Formula & Symmetry & Functional & Result \\
\hline
YNbC2 & Pnma, orthorhombic & r2SCAN & bare intraband plasma frequency ħω_p 2.87 eV; lowest unscreened intraband plasma energy over electric-field directions 2.46 eV; lowest plasmon energy 14.62 eV; solar absorptance of an opaque sample 53 %; visible transmittance T_vis at a film thickness of 10 nm 31 %; width of the photon-energy range with hyperbolic dispersion 0.00 eV \\
Fe2RhIr & P4/mmm, tetragonal & r2SCAN & bare intraband plasma frequency ħω_p 2.06 eV; lowest plasmon energy 19.49 eV; solar absorptance of an opaque sample 35 %; visible transmittance T_vis at a film thickness of 10 nm 8 %; width of the photon-energy range with hyperbolic dispersion 0.00 eV; mean ε2 over 800–2500 nm (interband only, no Drude term) 48 \\
VNiRuGe & I-4m2, tetragonal & r2SCAN & bare intraband plasma frequency ħω_p 2.28 eV; lowest unscreened intraband plasma energy over electric-field directions 2.08 eV; lowest plasmon energy 17.31 eV; solar absorptance of an opaque sample 41 %; visible transmittance T_vis at a film thickness of 10 nm 14 %; width of the photon-energy range with hyperbolic dispersion 0.00 eV \\
SrLaTeSe & R3m, rhombohedral & r2SCAN+rVV10 & bare intraband plasma frequency ħω_p 3.39 eV; lowest unscreened intraband plasma energy over electric-field directions 3.06 eV; lowest plasmon energy 1.43 eV; transparency bandwidth above the plasmon resonance 0.00 eV; solar absorptance of an opaque sample 67 %; visible transmittance T_vis at a film thickness of 10 nm 81 % \\
BaMg2ZnSi & I4mm, tetragonal & r2SCAN & bare intraband plasma frequency ħω_p 3.74 eV; lowest unscreened intraband plasma energy over electric-field directions 3.40 eV; lowest plasmon energy 11.21 eV; LSPR quality factor −ε′/ε″ (λ = 633 nm) 0.07; solar absorptance of an opaque sample 48 %; visible transmittance T_vis at a film thickness of 10 nm 27 % \\
Zr2CN & C2/c, monoclinic & r2SCAN & bare intraband plasma frequency ħω_p 5.93 eV; lowest unscreened intraband plasma energy over electric-field directions 5.35 eV; lowest plasmon energy 16.09 eV; LSPR quality factor −ε′/ε″ (λ = 633 nm) 0.44; solar absorptance of an opaque sample 42 %; visible transmittance T_vis at a film thickness of 10 nm 69 % \\
Sr3Rh2Sb3 & Cmcm, orthorhombic & r2SCAN+rVV10 & bare intraband plasma frequency ħω_p 2.89 eV; lowest unscreened intraband plasma energy over electric-field directions 2.03 eV; lowest plasmon energy 13.14 eV; solar absorptance of an opaque sample 54 %; visible transmittance T_vis at a film thickness of 10 nm 48 %; width of the photon-energy range with hyperbolic dispersion 0.00 eV \\
TiTa6Mo2 & C2/m, monoclinic & r2SCAN & bare intraband plasma frequency ħω_p 5.28 eV; lowest unscreened intraband plasma energy over electric-field directions 3.99 eV; lowest plasmon energy 14.48 eV; LSPR quality factor −ε′/ε″ (λ = 633 nm) 0.12; solar absorptance of an opaque sample 36 %; visible transmittance T_vis at a film thickness of 10 nm 25 % \\
BaRhInGe & P4/nmm, tetragonal & r2SCAN & bare intraband plasma frequency ħω_p 4.62 eV; lowest unscreened intraband plasma energy over electric-field directions 0.98 eV; lowest plasmon energy 10.64 eV; LSPR quality factor −ε′/ε″ (λ = 633 nm) 0.54; solar absorptance of an opaque sample 41 %; visible transmittance T_vis at a film thickness of 10 nm 42 % \\
V2Ni6Cu & P42/mnm, tetragonal & r2SCAN & bare intraband plasma frequency ħω_p 2.48 eV; lowest unscreened intraband plasma energy over electric-field directions 2.36 eV; lowest plasmon energy 12.78 eV; solar absorptance of an opaque sample 34 %; visible transmittance T_vis at a film thickness of 10 nm 9 %; width of the photon-energy range with hyperbolic dispersion 0.00 eV \\
VCoPt2 & P4/mmm & r2SCAN & bare intraband plasma frequency ħω_p 4.60 eV; lowest unscreened intraband plasma energy over electric-field directions 4.32 eV; lowest plasmon energy 22.26 eV; LSPR quality factor −ε′/ε″ (λ = 633 nm) 0.04; solar absorptance of an opaque sample 37 %; visible transmittance T_vis at a film thickness of 10 nm 10 % \\
Sc4MgC2Te & P-6m2, hexagonal & r2SCAN & bare intraband plasma frequency ħω_p 2.58 eV; lowest unscreened intraband plasma energy over electric-field directions 0.41 eV; lowest plasmon energy 13.73 eV; solar absorptance of an opaque sample 51 %; visible transmittance T_vis at a film thickness of 10 nm 38 %; width of the photon-energy range with hyperbolic dispersion 0.30 eV \\
Er4PdGa12 & Im-3m, cubic & r2SCAN & bare intraband plasma frequency ħω_p 3.66 eV; lowest plasmon energy 14.51 eV; LSPR quality factor −ε′/ε″ (λ = 633 nm) 0.20; solar absorptance of an opaque sample 33 %; visible transmittance T_vis at a film thickness of 10 nm 15 %; mean ε2 over 800–2500 nm (interband only, no Drude term) 62 \\
LaNi4ZnGa2 & R-3m, rhombohedral & r2SCAN & bare intraband plasma frequency ħω_p 4.60 eV; lowest unscreened intraband plasma energy over electric-field directions 3.81 eV; lowest plasmon energy 13.34 eV; LSPR quality factor −ε′/ε″ (λ = 633 nm) 0.52; solar absorptance of an opaque sample 35 %; visible transmittance T_vis at a film thickness of 10 nm 31 % \\
Hf5PtZn4 & P4/mmm, tetragonal & r2SCAN & bare intraband plasma frequency ħω_p 2.95 eV; lowest unscreened intraband plasma energy over electric-field directions 2.16 eV; lowest plasmon energy 15.94 eV; solar absorptance of an opaque sample 43 %; visible transmittance T_vis at a film thickness of 10 nm 20 %; width of the photon-energy range with hyperbolic dispersion 0.00 eV \\
Y2PtZn16 & R3m, rhombohedral & r2SCAN & bare intraband plasma frequency ħω_p 3.54 eV; lowest unscreened intraband plasma energy over electric-field directions 3.36 eV; lowest plasmon energy 13.27 eV; LSPR quality factor −ε′/ε″ (λ = 633 nm) 0.23; solar absorptance of an opaque sample 34 %; visible transmittance T_vis at a film thickness of 10 nm 22 % \\
ThAg5 & F-43m, cubic & r2SCAN & bare intraband plasma frequency ħω_p 3.84 eV; lowest plasmon energy 9.97 eV; LSPR quality factor −ε′/ε″ (λ = 633 nm) 0.46; solar absorptance of an opaque sample 39 %; visible transmittance T_vis at a film thickness of 10 nm 27 %; mean ε2 over 800–2500 nm (interband only, no Drude term) 39 \\
Ca5Pt4Au & P4/mmm, tetragonal & r2SCAN & bare intraband plasma frequency ħω_p 4.50 eV; lowest unscreened intraband plasma energy over electric-field directions 4.08 eV; lowest plasmon energy 10.56 eV; LSPR quality factor −ε′/ε″ (λ = 633 nm) 1.2; solar absorptance of an opaque sample 33 %; visible transmittance T_vis at a film thickness of 10 nm 35 % \\
Sc2Mg2Ag3 & R-3m & r2SCAN & bare intraband plasma frequency ħω_p 3.44 eV; lowest unscreened intraband plasma energy over electric-field directions 3.12 eV; lowest plasmon energy 9.88 eV; LSPR quality factor −ε′/ε″ (λ = 633 nm) 0.47; solar absorptance of an opaque sample 39 %; visible transmittance T_vis at a film thickness of 10 nm 37 % \\
BiSn2Te3 & Immm & r2SCAN+rVV10 & bare intraband plasma frequency ħω_p 5.16 eV; lowest unscreened intraband plasma energy over electric-field directions 3.75 eV; lowest plasmon energy 14.89 eV; LSPR quality factor −ε′/ε″ (λ = 633 nm) 0.78; solar absorptance of an opaque sample 27 %; visible transmittance T_vis at a film thickness of 10 nm 13 % \\
Fe3Rh & P4/mmm, tetragonal & r2SCAN & bare intraband plasma frequency ħω_p 5.29 eV; lowest unscreened intraband plasma energy over electric-field directions 5.19 eV; lowest plasmon energy 8.82 eV; solar absorptance of an opaque sample 39 %; visible transmittance T_vis at a film thickness of 10 nm 17 %; width of the photon-energy range with hyperbolic dispersion 0.00 eV \\
KHPo & Pm, monoclinic & r2SCAN+rVV10 & bare intraband plasma frequency ħω_p 3.33 eV; lowest unscreened intraband plasma energy over electric-field directions 0.70 eV; lowest plasmon energy 2.94 eV; interband threshold energy Eib 3.66 eV; transparency bandwidth above the plasmon resonance 0.71 eV; solar absorptance of an opaque sample 64 % \\
CaRhPtGa2 & P4/nmm, tetragonal & r2SCAN & bare intraband plasma frequency ħω_p 4.63 eV; lowest unscreened intraband plasma energy over electric-field directions 3.52 eV; lowest plasmon energy 13.12 eV; LSPR quality factor −ε′/ε″ (λ = 633 nm) 0.51; solar absorptance of an opaque sample 36 %; visible transmittance T_vis at a film thickness of 10 nm 26 % \\
HfPdAg & Cmcm, orthorhombic & r2SCAN & bare intraband plasma frequency ħω_p 4.44 eV; lowest unscreened intraband plasma energy over electric-field directions 3.98 eV; lowest plasmon energy 11.33 eV; solar absorptance of an opaque sample 53 %; visible transmittance T_vis at a film thickness of 10 nm 27 %; width of the photon-energy range with hyperbolic dispersion 0.00 eV \\
CdBiSb & P3m1, trigonal & r2SCAN+rVV10 & bare intraband plasma frequency ħω_p 6.10 eV; lowest unscreened intraband plasma energy over electric-field directions 5.96 eV; lowest plasmon energy 12.63 eV; LSPR quality factor −ε′/ε″ (λ = 633 nm) 0.89; solar absorptance of an opaque sample 20 %; visible transmittance T_vis at a film thickness of 10 nm 15 % \\
Hf2ZrRh3 & P-3m1 & r2SCAN & bare intraband plasma frequency ħω_p 4.53 eV; lowest unscreened intraband plasma energy over electric-field directions 4.32 eV; lowest plasmon energy 12.00 eV; LSPR quality factor −ε′/ε″ (λ = 633 nm) 0.39; solar absorptance of an opaque sample 39 %; visible transmittance T_vis at a film thickness of 10 nm 38 % \\
BaLaZn10 & Pmmm, orthorhombic & r2SCAN & bare intraband plasma frequency ħω_p 4.48 eV; lowest unscreened intraband plasma energy over electric-field directions 3.89 eV; lowest plasmon energy 11.27 eV; LSPR quality factor −ε′/ε″ (λ = 633 nm) 0.07; solar absorptance of an opaque sample 35 %; visible transmittance T_vis at a film thickness of 10 nm 15 % \\
Ce5Al & P6/mmm & r2SCAN & bare intraband plasma frequency ħω_p 1.89 eV; lowest unscreened intraband plasma energy over electric-field directions 1.84 eV; lowest plasmon energy 11.86 eV; LSPR quality factor −ε′/ε″ (λ = 633 nm) 0.22; solar absorptance of an opaque sample 34 %; visible transmittance T_vis at a film thickness of 10 nm 15 % \\
LaPdGa3 & I-4m2, tetragonal & r2SCAN & bare intraband plasma frequency ħω_p 4.90 eV; lowest unscreened intraband plasma energy over electric-field directions 4.71 eV; lowest plasmon energy 13.38 eV; solar absorptance of an opaque sample 42 %; visible transmittance T_vis at a film thickness of 10 nm 25 %; width of the photon-energy range with hyperbolic dispersion 0.00 eV \\
Cr2CoRh & Pmmm, orthorhombic & r2SCAN & bare intraband plasma frequency ħω_p 3.75 eV; lowest plasmon energy 11.59 eV; solar absorptance of an opaque sample 36 %; visible transmittance T_vis at a film thickness of 10 nm 15 %; mean ε2 over 800–2500 nm (interband only, no Drude term) 54 \\
YPd2Ag3 & P6/mmm, hexagonal & r2SCAN & bare intraband plasma frequency ħω_p 5.13 eV; lowest unscreened intraband plasma energy over electric-field directions 4.44 eV; lowest plasmon energy 7.22 eV; LSPR quality factor −ε′/ε″ (λ = 633 nm) 0.46; solar absorptance of an opaque sample 34 %; visible transmittance T_vis at a film thickness of 10 nm 41 % \\
Fe5Ni & Cmmm & r2SCAN & bare intraband plasma frequency ħω_p 6.42 eV; lowest unscreened intraband plasma energy over electric-field directions 6.13 eV; lowest plasmon energy 16.04 eV; LSPR quality factor −ε′/ε″ (λ = 633 nm) 0.23; solar absorptance of an opaque sample 36 %; visible transmittance T_vis at a film thickness of 10 nm 24 % \\